Calculated properties

We ran DFT-PBEsol on rhombohedral In5Sb4Bi (R3m) (uniaxial [0001] strain of +0.75%) and found that its elastic strain energy is 0.399 meV atom⁻¹ and its stress along the uniaxial loading direction (positive for tension) is 0.471 GPa.
When monoclinic titanium orthosilicate (P2) ((001) plane strained biaxially by +3.6%) is calculated with rigid-ion Morse (force field), the elastic strain energy is 5.596 meV atom⁻¹ and the ⟨σ∥⟩ (tension positive) is 2.030 GPa.
We ran MACE-MPA-0 (machine-learned potential) on tetragonal Sr3Ti2SnO9 (P4/mmm) (uniaxial [100] strain of -2.4%) and found that its elastic strain energy is 6.335 meV atom⁻¹ and its stress along the uniaxial loading direction (positive for tension) is -6.838 GPa.
We ran PET-OMAD-S (machine-learned potential) on ZrO2 (P42/nmc) (+1.2% biaxial strain in the (001) plane) and found that its elastic strain energy is 5.289 meV atom⁻¹ and its ⟨σ∥⟩ (tension positive) is 6.264 GPa.
We ran SCAN on Sc3AlN4 (Pm) (-3% biaxial strain in the (010) plane) (remark: doubtful: it includes the strain energy of another functional's geometry) and found that its elastic strain energy is 10.08 meV atom⁻¹.
When B2NP (Cm) (+2.4% uniaxial strain along [001]) is calculated with SevenNet-0+D3(BJ) (machine-learned potential), the elastic strain energy is 4.121 meV atom⁻¹ and the stress along the uniaxial loading direction (positive for tension) is 6.047 GPa.
When TaW4 (C2/m) (-1.2% biaxial strain in the (001) plane) is calculated with PET-OMat-S (machine-learned potential), the elastic strain energy is 6.184 meV atom⁻¹ and the ⟨σ∥⟩ (tension positive) is -5.021 GPa.
We ran PET-OMat-S+D3(BJ) (machine-learned potential) on rhombohedral ordered Ge0.125Si0.875C (R3m) (uniaxial [0001] strain of -3%) and found that its elastic strain energy is 16.20 meV atom⁻¹ and its stress along the uniaxial loading direction (positive for tension) is -16.46 GPa.
We ran AM05 on tetragonal BST50 (P4/mmm) (uniaxial [001] strain of +1.6%) and found that its elastic strain energy is 2.577 meV atom⁻¹ and its stress along the uniaxial loading direction (positive for tension) is 4.185 GPa.
When monoclinic Cd3S2Se (C2/m) ((001) plane strained biaxially by -2.4%) is calculated with PET-MAD-S 1.6 (machine-learned potential), the elastic strain energy is 10.17 meV atom⁻¹ and the ⟨σ∥⟩ (tension positive) is -3.257 GPa.
We ran PET-MAD-S 1.6 (machine-learned potential) on orthorhombic InGaSeTe (Fmmm) ((001) plane strained biaxially by +0.75%) and found that its elastic strain energy is 0.502 meV atom⁻¹ and its ⟨σ∥⟩ (tension positive) is 0.371 GPa.
We ran DFT-PBE on trigonal In2GaPAs2 (P3m1) (uniaxial [0001] strain of +1%) and found that its elastic strain energy is 0.885 meV atom⁻¹ and its stress along the uniaxial loading direction (positive for tension) is 0.998 GPa.
We ran rev-vdW-DF2 on Ge3Si (P-4m2) (-1% uniaxial strain along [001]) and found that its elastic strain energy is 0.673 meV atom⁻¹ and its stress along the uniaxial loading direction (positive for tension) is -0.932 GPa.
When orthorhombic ZrNiGe2 (Pmn21) ((010) plane strained biaxially by +2%) is calculated with MACE-MPA-0 (machine-learned potential), the elastic strain energy is 6.095 meV atom⁻¹ and the ⟨σ∥⟩ (tension positive) is 2.933 GPa.
When rhombohedral ordered Hf0.6Zr0.4N (R-3m) (+2% strain along the [1-100] axis, no transverse cell relaxation) is calculated with PET-OMAD-S (machine-learned potential), the elastic strain energy is 5.995 meV atom⁻¹ and the stress along the uniaxial loading direction (positive for tension) is 8.025 GPa.
We ran Stillinger-Weber (force field) on trigonal Cd4SSeTe2 (P3m1) ((0001) biaxial strain, ε∥ = +1.5%, ε⊥ = 0) and found that its elastic strain energy is 4.735 meV atom⁻¹ and its ⟨σ∥⟩ (tension positive) is 1.659 GPa.
When rutile (titanium dioxide) (uniaxial [001] strain of +1.5%) is calculated with DFT (r2SCAN) (remark: doubtful: it includes the strain energy of another functional's geometry), the elastic strain energy is 1.019 meV atom⁻¹.
We ran PET-MAD-S 1.6 (machine-learned potential) on Ti4AlN3 MAX phase (+2.4% strain along the [11-20] axis, no transverse cell relaxation) and found that its elastic strain energy is 6.966 meV atom⁻¹ and its stress along the uniaxial loading direction (positive for tension) is 8.117 GPa.
We ran MEAM (force field) on hexagonal FeCo7 (P-6m2) ((0001) plane strained biaxially by -0.8%) and found that its elastic strain energy is 1.781 meV atom⁻¹ and its ⟨σ∥⟩ (tension positive) is -3.241 GPa.
We ran LDA (VWN) on rhombohedral antimony trisulfide (R-3m) ((0001) plane strained biaxially by -0.5%) (remark: doubtful: it includes the strain energy of another functional's geometry) and found that its elastic strain energy is -1.055 meV atom⁻¹.
When cubic lanthanum aluminate ((001) biaxial strain, ε∥ = +2.25%, ε⊥ = 0) is calculated with DFT (LDA), the elastic strain energy is 16.05 meV atom⁻¹ and the ⟨σ∥⟩ (tension positive) is 10.56 GPa.
When monoclinic ordered Mg0.5Zn0.5Cl2 (C2/m) ((100) plane strained biaxially by +0.8%) is calculated with DFT (LDA) (remark: doubtful: it includes the strain energy of another functional's geometry), the elastic strain energy is 4.509 meV atom⁻¹.
When trigonal AlBN2 (P3m1) ((0001) plane strained biaxially by -2.4%) is calculated with SevenNet-l3i5 (machine-learned potential), the elastic strain energy is 16.56 meV atom⁻¹ and the ⟨σ∥⟩ (tension positive) is -13.93 GPa.
When tetragonal Ag2AlInTe4 (I-4) ((001) plane strained biaxially by -0.8%) is calculated with DFT-PBE, the elastic strain energy is 0.644 meV atom⁻¹ and the ⟨σ∥⟩ (tension positive) is -0.352 GPa.
We ran DFT-PBE on trigonal Ga2BAs3 (P3m1) ((10-10) biaxial strain, ε∥ = +3.6%, ε⊥ = 0) and found that its elastic strain energy is 28.02 meV atom⁻¹ and its ⟨σ∥⟩ (tension positive) is 5.650 GPa.
We ran PET-OMAD-S (machine-learned potential) on orthorhombic tantalum pentoxide (Pmmn) (uniaxial [001] strain of +3%) (remark: doubtful) and found that its elastic strain energy is 11.41 meV atom⁻¹ and its stress along the uniaxial loading direction (positive for tension) is 7.636 GPa.
We ran PET-OMat-S (machine-learned potential) on monoclinic PtNiCu2 (C2/m) ((010) plane strained biaxially by -1.5%) and found that its elastic strain energy is 5.668 meV atom⁻¹ and its ⟨σ∥⟩ (tension positive) is -4.840 GPa.
We ran SevenNet-l3i5 (machine-learned potential) on orthorhombic PtNi3Si4 (Pmc21) (+2% strain along the [100] axis, no transverse cell relaxation) and found that its elastic strain energy is 3.352 meV atom⁻¹ and its stress along the uniaxial loading direction (positive for tension) is 4.106 GPa.
When orthorhombic Ba2SnTiO6 (Amm2) (uniaxial [010] strain of +3%) is calculated with DFT-PBEsol, the elastic strain energy is 7.583 meV atom⁻¹ and the stress along the uniaxial loading direction (positive for tension) is 6.043 GPa.
We ran rVV10 on hexagonal titanium disulfide (P63/mmc) (uniaxial [0001] strain of -0.5%) and found that its elastic strain energy is 0.083 meV atom⁻¹ and its stress along the uniaxial loading direction (positive for tension) is -0.277 GPa.
We ran PET-OMat-S (machine-learned potential) on Cu2O (Pn-3m) (+6.75% shear strain between [001] and [110]) and found that its elastic strain energy is -1.187 meV atom⁻¹ and its σ_shear is 0.001 GPa.
We ran rigid-ion Morse (force field) on Mg3ZnO4 (Pm-3m) (+1.6% biaxial strain in the (001) plane, other dimensions held) and found that its elastic strain energy is 5.752 meV atom⁻¹ and its ⟨σ∥⟩ (tension positive) is 5.800 GPa.